Simulation summary

According to DD-PBE0 on HSE06 geometries, Sn on C's site next to a vacancy of C in C (Fd-3m) (charge 0, spin 1, about D3d symmetry, nucleus: C with 4 C at 1.51 to 1.56 Å, 1.51 Å from the atom with the most spin, mean of 12 alike) has a ¹³C Fermi contact term a of -4.03 MHz, a dipolar ¹³C hyperfine coupling constant T (A∥ = a_iso + 2T) of 0.68 MHz and a spin density integrated over the atom's Voronoi cell of 0.005 electrons. At the HSE06 level, the aluminum-scandium pair (Al_Si–Sc_Si) in 4H-SiC (4H polytype, charge -1, spin 1/2, on the hexagonal site of Si and the quasi-cubic site of Si, about Cs symmetry, nucleus: C with 4 Si at 1.87 to 1.91 Å, 2.81 Å from the atom with the most spin, mean of 2 alike) shows a ¹³C Fermi contact term a of 17.5 MHz, a dipolar ¹³C hyperfine coupling constant T (A∥ = a_iso + 2T) of 6.33 MHz, a spin density integrated over the atom's Voronoi cell of 0.057 electrons, a local s-channel spin population (PAW-sphere projection) of 0.004 electrons and a p-orbital spin population in the atom's PAW sphere of 0.033 electrons.